DD-r2SCAN run on Si2N2O in Cmc2_1, No. 36, C–C defect pair (CN–CN), in its lowest form at each charge (remark: not checked against measurements) finished: relaxation volume (charge -1, Fermi level at the valence band top) = 11.8 Å³, relaxation volume (charge -1, Fermi level at the conduction band bottom) = 1.7 Å³
HSE06 run on zinc-blende GaP in F-43m, interstitial Sn, in the lowest form on its migration path (remark: a rival form or path lies close; not checked against measurements) finished: relaxation volume (charge +2, Fermi level at the valence band top) = 30.5 Å³, relaxation volume (charge +2, Fermi level at the conduction band bottom) = 24.1 Å³
HSE06 run on InP, P–Se defect pair (PIn–SeP), in its lowest form at each charge finished: relaxation volume (charge +1, Fermi level at the valence band top) = -0.4 Å³, relaxation volume (charge +1, Fermi level at the conduction band bottom) = 13.8 Å³, slope of the formation energy with tensile biaxial strain in the (001) plane (charge +1, Fermi level at the valence band top) = 2 meV/%, slope of the formation energy with tensile strain under uniaxial stress along [110] (charge +1, Fermi level at the valence band top, minimum over orientations) = -57 meV/%, slope of the formation energy with tensile strain under uniaxial stress along [110] (charge +1, Fermi level at the valence band top, maximum over orientations) = 59 meV/%
r²SCAN run on rutile GeO2 in P42/mnm, Ga on Ge's site next to N on O's site, in its lowest form at each charge (remark: depends on the cell's size; not checked against measurements) finished: relaxation volume (charge +4, Fermi level at the valence band top) = 17.7 Å³, relaxation volume (charge +4, Fermi level at the conduction band bottom) = 50.7 Å³, slope of the formation energy with tensile biaxial strain in the (001) plane (charge +4, Fermi level at the valence band top) = -401 meV/%, slope of the formation energy with tensile strain under uniaxial stress along [100] (charge +4, Fermi level at the valence band top, minimum over orientations) = -169 meV/%, slope of the formation energy with tensile strain under uniaxial stress along [100] (charge +4, Fermi level at the valence band top, maximum over orientations) = -43 meV/%
DD-r2SCAN run on α-Al2O3 in R-3c, La on Al's site, in its lowest form at each charge (remark: not checked against measurements) finished: relaxation volume (charge +1, Fermi level at the valence band top) = 18.8 Å³, relaxation volume (charge +1, Fermi level at the conduction band bottom) = 26.9 Å³
r²SCAN run on bixbyite In2O3, Te atom occupying an O lattice site (TeO), in its lowest form at each charge (remark: not checked against measurements) finished: relaxation volume (charge 0) = 26.4 Å³, slope of the formation energy with tensile biaxial strain in the (001) plane (charge 0, minimum over orientations) = -321 meV/%, slope of the formation energy with tensile biaxial strain in the (001) plane (charge 0, maximum over orientations) = -205 meV/%, slope of the formation energy with tensile strain under uniaxial stress along [110] (charge 0, minimum over orientations) = -171 meV/%, slope of the formation energy with tensile strain under uniaxial stress along [110] (charge 0, maximum over orientations) = -41 meV/%
HSE06 run on GaAs, Mg–Li defect pair (Mg(Ga)–Li(i)), in its lowest form at each charge finished: relaxation volume (charge 0) = 14.4 Å³, slope of the formation energy with tensile biaxial strain in the (001) plane (charge 0, minimum over orientations) = -79 meV/%, slope of the formation energy with tensile biaxial strain in the (001) plane (charge 0, maximum over orientations) = -66 meV/%, slope of the formation energy with tensile strain under uniaxial stress along [110] (charge 0, minimum over orientations) = -38 meV/%, slope of the formation energy with tensile strain under uniaxial stress along [110] (charge 0, maximum over orientations) = -26 meV/%
PBEsol run on AlAs, La–vacancy defect pair (LaAl–VAl), in the lowest form on its migration path (remark: not checked against measurements) finished: relaxation volume (charge -3, Fermi level at the valence band top) = 1.8 Å³, relaxation volume (charge -3, Fermi level at the conduction band bottom) = 13.0 Å³
HSE06 run on beta-Ga2O3 in C2/m, No. 12, Hf–Li defect pair (HfGa–LiGa), in its lowest form at each charge (remark: not checked against measurements) finished: relaxation volume (charge +1, Fermi level at the valence band top) = 10.3 Å³, relaxation volume (charge +1, Fermi level at the conduction band bottom) = 17.7 Å³
HSE06 run on Ge, S–F defect pair (S(Ge)–F(i)), in its lowest form at each charge finished: relaxation volume (charge -1, Fermi level at the valence band top) = 11.8 Å³, relaxation volume (charge -1, Fermi level at the conduction band bottom) = 3.6 Å³, slope of the formation energy with tensile biaxial strain in the (001) plane (charge -1, Fermi level at the valence band top, minimum over orientations) = -91 meV/%, slope of the formation energy with tensile biaxial strain in the (001) plane (charge -1, Fermi level at the valence band top, maximum over orientations) = -26 meV/%, slope of the formation energy with tensile strain under uniaxial stress along [110] (charge -1, Fermi level at the valence band top, minimum over orientations) = -70 meV/%, slope of the formation energy with tensile strain under uniaxial stress along [110] (charge -1, Fermi level at the valence band top, maximum over orientations) = 44 meV/%
DD-r2SCAN run on monoclinic HfO2, Y–H defect pair (Y(Hf)–H(i)), in its lowest form at each charge (remark: not checked against measurements) finished: relaxation volume (charge 0) = 6.8 Å³, slope of the formation energy with tensile biaxial strain in the (001) plane (charge 0) = -174 meV/%, slope of the formation energy with tensile strain under uniaxial stress along [100] (charge 0) = -49 meV/%
DD-r2SCAN run on monoclinic ZrO2, Mg–Ti defect pair (MgZr–TiZr), in its lowest form at each charge (remark: not checked against measurements) finished: relaxation volume (charge 0) = -4.8 Å³, slope of the formation energy with tensile biaxial strain in the (001) plane (charge 0) = 137 meV/%, slope of the formation energy with tensile strain under uniaxial stress along [100] (charge 0) = -16 meV/%
r²SCAN run on IrO2 in P4_2/mnm, No. 136, He(i) migration, at the highest saddle for diffusion in three dimensions, He next to 4 O and 3 Ir (remark: rough, from a coarse k-mesh) finished: relaxation volume = 4.5 Å³
HSE06 run on c-BN, Be–S defect pair (BeB–SN), in its lowest form at each charge (remark: not checked against measurements) finished: relaxation volume (charge 0) = 11.1 Å³, slope of the formation energy with tensile biaxial strain in the (001) plane (charge 0) = -437 meV/%, slope of the formation energy with tensile strain under uniaxial stress along [110] (charge 0, minimum over orientations) = -236 meV/%, slope of the formation energy with tensile strain under uniaxial stress along [110] (charge 0, maximum over orientations) = -205 meV/%
HSE06 run on wurtzite BeO, interstitial Zn (Zn(i)), in the lowest form on its migration path (remark: not checked against measurements) finished: relaxation volume (charge +2, Fermi level at the valence band top) = 16.1 Å³, relaxation volume (charge +2, Fermi level at the conduction band bottom) = 32.1 Å³
HSE06 run on HfZrO4 in Pc, C on O's site next to Mg on Hf's site, an ordered alloy, in its lowest form at each charge (remark: not checked against measurements) finished: relaxation volume (charge +2, Fermi level at the valence band top) = 4.6 Å³, relaxation volume (charge +2, Fermi level at the conduction band bottom) = 8.1 Å³, slope of the formation energy with tensile biaxial strain in the (001) plane (charge +2, Fermi level at the valence band top) = -74 meV/%, slope of the formation energy with tensile strain under uniaxial stress along [100] (charge +2, Fermi level at the valence band top) = -29 meV/%
DD-r2SCAN run on ZnSe, Zn vacancy (VZn), in its lowest form at each charge (remark: not checked against measurements) finished: relaxation volume (charge -2, Fermi level at the valence band top) = -11.9 Å³, relaxation volume (charge -2, Fermi level at the conduction band bottom) = -34.3 Å³, slope of the formation energy with tensile biaxial strain in the (001) plane (charge -2, Fermi level at the valence band top) = 41 meV/%, slope of the formation energy with tensile strain under uniaxial stress along [110] (charge -2, Fermi level at the valence band top) = 21 meV/%
HSE06 run on wurtzite AlN in P63mc, vanadium (V, which isn't a vacancy) on Al's site, in its lowest form at each charge (remark: not checked against measurements) finished: relaxation volume (charge +1, Fermi level at the valence band top) = 1.4 Å³, relaxation volume (charge +1, Fermi level at the conduction band bottom) = 8.4 Å³, slope of the formation energy with tensile biaxial strain in the (001) plane (charge +1, Fermi level at the valence band top) = 46 meV/%, slope of the formation energy with tensile strain under uniaxial stress along [100] (charge +1, Fermi level at the valence band top) = 16 meV/%
HSE06 run on 4H-SiC in P6_3mc, No. 186, F atom occupying a C lattice site adjacent to a vanadium atom occupying a Si lattice site, in its lowest form at each charge (remark: not checked against measurements) finished: relaxation volume (charge +2, Fermi level at the valence band top) = 8.1 Å³, relaxation volume (charge +2, Fermi level at the conduction band bottom) = 8.8 Å³, slope of the formation energy with tensile biaxial strain in the (001) plane (charge +2, Fermi level at the valence band top) = -298 meV/%, slope of the formation energy with tensile strain under uniaxial stress along [100] (charge +2, Fermi level at the valence band top, minimum over orientations) = -120 meV/%, slope of the formation energy with tensile strain under uniaxial stress along [100] (charge +2, Fermi level at the valence band top, maximum over orientations) = -117 meV/%
DD-r2SCAN run on beta-Si3N4, interstitial Fe (Fe(i)), in its lowest form at each charge (remark: not checked against measurements) finished: relaxation volume (charge 0) = 1.5 Å³
HSE06 run on GaN, B–vacancy defect pair (BGa–VGa), in its lowest form at each charge (remark: not checked against measurements) finished: relaxation volume (charge -1, Fermi level at the valence band top) = -9.9 Å³, relaxation volume (charge -1, Fermi level at the conduction band bottom) = -16.0 Å³, slope of the formation energy with tensile biaxial strain in the (001) plane (charge -1, Fermi level at the valence band top) = 198 meV/%, slope of the formation energy with tensile strain under uniaxial stress along [100] (charge -1, Fermi level at the valence band top, minimum over orientations) = 24 meV/%, slope of the formation energy with tensile strain under uniaxial stress along [100] (charge -1, Fermi level at the valence band top, maximum over orientations) = 93 meV/%
r²SCAN run on wurtzite ZnO in P63mc, Ga on Zn's site next to Li on Zn's site, in its lowest form at each charge (remark: not checked against measurements) finished: relaxation volume (charge 0) = -3.7 Å³, slope of the formation energy with tensile biaxial strain in the (001) plane (charge 0) = 34 meV/%, slope of the formation energy with tensile strain under uniaxial stress along [100] (charge 0, minimum over orientations) = 8 meV/%, slope of the formation energy with tensile strain under uniaxial stress along [100] (charge 0, maximum over orientations) = 9 meV/%
r²SCAN run on AlPd in P2_13, No. 198, C–vacancy defect pair (C(i)–V(Al)) finished: relaxation volume (216-site supercell) = -1.8 Å³, distance from the defect atom to the nearest Al atom = 2.06 Å, distance from the C defect atom to the center of the vacant site = 1.51 Å, Bader charge of the C defect atom = -1.38 e
DD-r2SCAN run on α-quartz SiO2 in P3_221, No. 154, Ga–K defect pair (Ga(Si)–K(i)), in its lowest form at each charge (remark: depends on the cell's size; not checked against measurements) finished: relaxation volume (charge +1, Fermi level at the valence band top) = 43.3 Å³, relaxation volume (charge +1, Fermi level at the conduction band bottom) = 64.0 Å³